Calculated properties

PBEsol gives the thallium tungsten oxide Tl6WO12 (No. 148) an atomic volume of 14 Å^3/atom. HSE03 predicts that the zirconium titanium carbide ZrTi3C4 (No. 65) has an atomic volume of 11 Å^3/atom. PBEsol+D3(BJ) predicts that B2NP (No. 31) (P = 6 GPa) has an atomic volume of 8 Å^3/atom. PET-OMAD-S (machine-learned potential) gives the W-Pt-Cu compound WPt2Cu (No. 123) (+1.5% biaxial strain parallel to (100)) an atomic volume of 14 Å^3/atom.